Simulation summary

With r2SCAN+D3(BJ), we obtain for Ga3Al9O16N2 (No. 1) (dopants on mutually distant sites) a net spin magnetic moment per cell of 2 μB and a maximum atom-resolved spin moment of 0.611 μB.